First-principles data

When interstitial Si in Ba2Si5N8 (Pmn21) is calculated with r2SCAN with HSE06 band edges (remark: further charges may be stable), the ZPL of the conduction-band-to-defect transition (initial charge state +4) is 2.28 eV, the reorganisation energy λ for electron capture by a centre of charge +4 is 0.83 eV, the avg. phonon energy (e⁻ capture at q = +4) is 65 meV, the lower limit on the Huang–Rhys factor for electron capture by a center of charge +4 is 12.8, the configuration-coordinate crossing-point barrier for electron capture by the +4 charge state is 0.63 eV and the PL band maximum ħω_max for radiative capture of a CBM electron in charge state +4 is 1.45 eV. We ran DD-RSH-CAM on a vacant cadmium site (Va_Cd) in CdIn2GeAs4 (#121) (remark: further charges may be stable) and found that its charge-state transition level (2+/2−) referenced to the VBM is 0.16 eV and its charge-state transition level (2+/2−) under the CBM is 0.38 eV. We ran PBE0 on a pair made of a vacant indium site and a tin dopant on an indium site (Va_In–Sn_In) in InGaZnO4 (#10) (atomically ordered alloy) (remark: the host may rearrange around Sn_In–v_In(+1)) and found that its charge-state transition level (+/−) referenced to the VBM is 1.38 eV. We ran DFT-r2SCAN on Ru and W on each other's sites in WRu7 (P-6m2) (charge: 0) and found that its total energy change on exchanging the positions of two nearby atoms is 0.14 eV.